Computed values

According to DFT (PBEsol), the (111) surface of UMn [Fd-3m] has a workfunction of 2.67 eV.

According to r2SCAN meta-GGA, the (10-11) surface of SmMn6Sn6 [P6/mmm] has a workfunction of 4.34 eV.

In experiments on MoSi2 (I4/mmm), the work function is 4.73 eV. According to r2SCAN meta-GGA, a tetragonal moly disilicide(103) slab has a workfunction of 4.59 eV.

Experiment gives TaB2 (P6/mmm) a work function of 4.09 eV (298 K). At the DFT (PBEsol) level, an AlB2-type tantalum diboride(11$\bar{2}$2) slab shows a workfunction of 4.41 eV.

According to r2SCAN meta-GGA, the (010) surface of Li2Cu3 [P-1] has a workfunction of 2.97 eV.

At the r2SCAN meta-GGA level, the (0001) face of Zr$_2$Se (zirconium selenide) [#194] shows a workfunction of 4.85 eV.

At the DFT (PBEsol) level, the (11$\bar{2}$2) face of SrAlSi (strontium aluminum silicide) [#187] shows a workfunction of 3.57 eV.

According to r2SCAN meta-GGA, the (111) face of SrAgGe$_2$ (strontium silver germanide) [#63] has a workfunction of 3.34 eV.

At the r2SCAN meta-GGA level, a L12 PdCu$_3$(221) slab [#221] shows a workfunction of 4.61 eV.

At the r2SCAN meta-GGA level, the (110) face of Na-Sr-Ir compound Na$_2$Sr$_6$Ir [#225] shows a workfunction of 2.60 eV.

According to r2SCAN+rVV10, the (11$\bar{2}$3) face of Zr$_3$N$_2$ (zirconium nitride) [#167] has a workfunction of 3.70 eV.

According to r2SCAN+rVV10, the (101) face of In-Sn compound In$_2$Sn [#12] has a workfunction of 4.02 eV.

At the r2SCAN meta-GGA level, the (310) surface of Nb3Al2N [P4132] shows a workfunction of 4.11 eV.

At the r2SCAN meta-GGA level, the (107) face of Zr-Ag compound Zr$_3$Ag$_4$ [#139] shows a workfunction of 3.96 eV.

According to r2SCAN meta-GGA, the (101) face of Ta$_2$V$_2$C$_3$ (tantalum vanadium carbide) [#12] has a workfunction of 3.60 eV.

At the r2SCAN meta-GGA level, the (041) face of Sc-Ni-Al compound ScNiAl$_2$ [#63] (non-spin-polarized) shows a workfunction of 3.92 eV.